| compound | symmetry | system | method | result | experiment |
|---|---|---|---|---|---|
| antiperovskite Co4N | - | - | r2SCAN meta-GGA | N(E) within ~0.2 eV of EF 0.971 states/eV per atom; spin polarisation near the Fermi level -79.53 %; Voigt–Reuss–Hill shear modulus 69.50 GPa; Young's modulus (Voigt–Reuss–Hill average) 189.5 GPa; elastic stiffness constant C11 428.1 GPa; elastic stiffness constant C12 132.1 GPa | - |
| Al3Ga3As4Sb2 | #8 | - | HSE06@PBE | computed E_gap 1.14 eV | - |
| ZrTe2 | #164 | (0001) in-plane biaxial strain of -0.75% | DFT-LDA | mean atomic volume 27.4 Å³ per atom | - |
| Ba2NbSnO6 | #123 | P = 5 GPa | r2SCAN meta-GGA | mean atomic volume 13.7 Å³ per atom | - |
| SiO2 | I-4 | -0.75% biaxial strain in the (110) plane | DFT (PBE) | strain energy 0.599 meV/atom; mean biaxial stress (tension positive) -0.491 GPa | - |
| In3GaN4 | #215 | - | PET-OMat-S (machine-learned potential) | K0 128 GPa | - |
| SrTiO3 | #38 | +1.5% [001] uniaxial strain | DFT (PBE) | total (electronic + ionic) dielectric constant 122.0 | unstrained SrTiO3 (Pm-3m): static permittivity 300 (microwave) |
| Hg4S3Se | #166 | P = 1.5 GPa | DFT (PBE) | lattice parameter a 3.947 angstrom; unit-cell edge length c 38.89 angstrom; crystallographic density Dx 9.278 g/cm3; average nearest-neighbour interatomic distance 2.782 angstrom; average of the 6 shortest interatomic distances from the Hg site 2.797 angstrom | - |